Computed values

| Compound | Symmetry | Case | Method | Remark | Result |
|---|---|---|---|---|---|
| Ca2AuGa | No. 38 | - | r²SCAN | - | lattice parameter a 4.514 Å; lattice constant b 4.170 Å; cell length c 10.95 Å; mass density 5.587 g cm⁻³; average distance from each atom to its closest neighbor 2.879 Å; shortest interatomic distance d_min 2.661 Å |
| RuCo5Cu2 | P-6m2 | - | HSE | - | density of electronic states g(E) within roughly 0.4 eV on either side of the Fermi level 0.454 states/eV per atom; spin polarization ratio near the Fermi energy -42.34 %; maximum site-projected spin moment 2.080 Bohr magnetons |
| Cs4Fe2O5 | No. 15 | neutral Cs vacancy defect (6-fold site), 44-atom simulation cell | r²SCAN | not the ground state | mean outward displacement of first-shell atoms from the defect site 0.161 Å; maximum atomic displacement in the host lattice 0.552 Å |
| GeO2 | C2/m | (001) surface, 10.6 Å film | HISS | - | valence band maximum below the vacuum level 10.43 eV |
| PbSn2Te3 | No. 71 | - | WC | - | computed band gap Eg 0.21 eV |
| Ba2SrZn2Ga2 | No. 166 | (11-20) face, thickness t = 4.5 Å | GGA-PBEsol | - | density of electronic states g(E) within roughly 0.2 eV on either side of the Fermi level 1.039 states/eV per atom |
| AuCu2Zn | - | (110) film, about 9 Å thick ({101} on the underlying tetragonal axes) | r²SCAN-L | doubtful | density of electronic states g(E) within roughly 0.2 eV on either side of the Fermi level 0.309 states/eV per atom |
| ordered Ti5Ta0.5Nb0.5 | No. 12 | - | rVV10 | doubtful: it includes the strain energy of another functional's geometry | ΔEf 0.08 eV atom⁻¹ |
| ZrNbTaAu2 | Cmcm | - | PET-MAD-S 1.6 (machine-learned potential) | - | Voigt–Reuss–Hill shear modulus 49.34 GPa; E_Hill 132.5 GPa; highest Γ-point phonon frequency of the simulation cell 189.7 cm^-1; excess enthalpy over a mechanical mixture of I4/mmm Nb2TaAu2 and I4/mmm Zr2TaAu2 -13.63 meV atom⁻¹; νH 0.343; polycrystalline longitudinal elastic wave velocity vl 3.891 km/s |
| Zr2TiRuN4 | No. 11 | neutral Ti-on-Zr antisite (site 1 of 2), 32-atom cell, μi = μi(pure element) | GGA-PBEsol | - | E_f 0.10 eV |
| Cs2NiH4 | No. 139 | (100) face, thickness t = 6.1 Å | GGA-PBEsol | - | computed minimum vertical band gap 1.678 eV |
| Y5SnSe4 | No. 87 | (100) face, thickness t = 9.2 Å | HSE | doubtful | density of electronic states g(E) within roughly 0.2 eV on either side of the Fermi level 0.316 states/eV per atom |
| PdCuTe4 | P2/m | Se substituting for Te (next to 1 Cu and 2 Pd), 1 in 32 | HSE | - | density of electronic states g(E) within roughly 0.4 eV on either side of the Fermi level 0.414 states/eV per atom |
| Ta5W | No. 123 | (110) face, thickness t = 9.2 Å | GGA-PBEsol | - | computed band gap Eg 0.00 eV |
| NbAu2Ag | No. 160 | (11-20) face, thickness t = 7.3 Å | HSE | - | work function 4.39 eV |
| MgZn2Te3 | No. 20 | - | HSE | - | lattice parameter a 6.268 Å; lattice constant b 18.73 Å; cell length c 6.250 Å; mass density 4.871 g cm⁻³; average distance from each atom to its closest neighbor 2.687 Å; shortest interatomic distance d_min 2.666 Å |